First-principles data

Calculations on gallium molybdate in Ia$\bar{3}$d, no. 230 with r2SCAN+U yield a magnetic moment of 0.00 μB per atom.

With r2SCAN+rVV10, we obtain for AuP$_5$O$_{13}$ in P2$_1$, no. 4 a volume of 12.8 Å³ per atom.

Calculations on SmAg7Mn7InF48 in P1 with r2SCAN+U yield a volume of 13.2 Å³ per atom.

Calculations on KMo$_2$(PO$_4$)$_3$(100) in C2, no. 5 (on: anion) with r2SCAN+U yield an adsorption energy of H on an anion of -1.37 eV.

Calculations on KGd$_2$Ru$_8$Si$_4$As$_4$ in P4/mmm, no. 123 with r²SCAN (remark: the magnetic order is undecided) yield a magnetic moment of 0.00 μB per atom.

With r2SCAN+rVV10, we obtain for Ge$_2$WO$_2$F$_6$ in Pc, no. 7 a hole self-trapping energy of 1.39 eV and a depth of the self-trapped hole's level of 3.05 eV.

Calculations on CaCuVO$_4$F in C2/c, no. 15 with HSE yield a calculated band gap of 4.04 eV.

With r²SCAN, we obtain for β-lithium boron nitride a density of 1.78 g/cm³, an energy above competing phases of -203 meV/atom and a cohesive energy of 4.38 eV/atom. As measured, Li3BN2 (P21/c) has a density of 1.74 g/cm³ (β, monoclinic, experimental density).

With HSE, we obtain for BaMg$_3$Al$_2$Ge$_2$O$_{10}$F$_2$ in C2, no. 5 a volume of 12.9 Å³ per atom.

With r²SCAN, we obtain for Sc$_2$Ti$_{12}$W$_4$B$_4$C$_{17}$ in R$\bar{3}$m, no. 166 a magnetic moment of 0.00 μB per atom.

Calculations on anorpiment (arsenic trisulfide) with a fit to the RPA's screening (on r2SCAN's bands) yield an inverse range of the screening of 1.22 Å⁻¹.

With r2SCAN+rVV10, we obtain for In$_2$AlN$_3$ in Cmc2$_1$, no. 36 a magnetic moment of 0.00 μB per atom.

With r2SCAN+rVV10, we obtain for ordered SnSe$_{0.75}$S$_{1.25}$ in R3m, no. 160 a shear modulus of 29 GPa and a Young's modulus of 71 GPa.

With HSE, we obtain for Cs$_2$AgAlF$_6$ in Fm$\bar{3}$m, no. 225 a formation energy of -2.92 eV per atom.

With r²SCAN, we obtain for Zn$_3$Ga$_{10}$GeAs$_{14}$(11$\bar{2}$) in C2, no. 5 a surface energy of 0.74 J/m².

Calculations on Ba$_6$SnO$_2$(111) in C2/m, no. 12 with r2SCAN+rVV10 yield a work function of 2.44 eV.